DFT results

compound & space group & case & functional & remark & result \\
\hline
V$_9$W & P2$_1$/m & - & DFT-PBEsol & - & elastic Debye temperature 352.4 K \\
HfPd$_9$Sn$_2$ & P4/mmm & Sb-for-Sn substitution ($\mathrm{Sb_{Sn}}$), 1 out of 4 & HSE12 & - & density of states within about 0.4 eV of the Fermi level 0.188 states/eV per atom \\
(10$\bar{1}$0)-oriented ordered Zr$_{0.5}$Ti$_{0.5}$N surface & P$\bar{3}$m1 & 6.3 Å thin film & DFT-r2SCAN & - & work function 3.8 eV \\
Hf$_2$SnS$_6$ & - & neutral Hf vacancy defect ($\mathrm{Vac_{Hf}}$) in a sheet, 36-atom supercell & HISS & - & electron affinity 5.4 eV \\
Ca$_2$LaY & P4mm & - & DFT-HSE06 & - & calculated band gap 0.0 eV \\
CuBiHfS$_4$ & Imma & Zr-for-Hf substitution ($\mathrm{Zr_{Hf}}$), 1 out of 4 & DFT-HSE06 & - & calculated widest gap near the Fermi level 1.160 eV; calculated gap between filled and empty levels 1.160 eV \\
Cu$_2$B$_2$S$_3$Se & C2 & Pd-for-Cu substitution ($\mathrm{Pd_{Cu}}$), 1 out of 8 & DFT-PBEsol & - & calculated widest gap near the Fermi level 1.076 eV; calculated gap between filled and empty levels 0.000 eV \\
Cs$_2$AuP & Cmcm & - & DFT-r2SCAN & - & formation energy -0.6 eV per atom \\
SrNi$_6$P$_2$ & P4/mmm & neutral Ni self-interstitial ($\mathrm{Ni_{i}}$), 36-atom supercell & DFT-r2SCAN & - & density of states within about 0.4 eV of the Fermi level 0.889 states/eV per atom; spin polarisation near the Fermi level -27.45 %; largest spin moment on one atom 0.867 μB \\
SrRhCoO6 & P312 & neutral O vacancy, 27-atom cell, from the pure elements & r2SCAN-L & doubtful: it includes the strain energy of another functional's geometry & formation energy 1.5 eV \\
Ba$_2$F$_2$BrI & P4mm & neutral F self-interstitial ($\mathrm{F_{i}}$), 24-atom supercell & r2SCAN+D3(BJ)-ATM & doubtful & net spin moment of the cell 0.333 μB; largest spin moment on one atom 0.104 μB \\
(100)-oriented Sn$_2$Te$_5$ surface & C2/m & 11.7 Å thin film & DFT-r2SCAN & - & surface energy 0.1 J/m² \\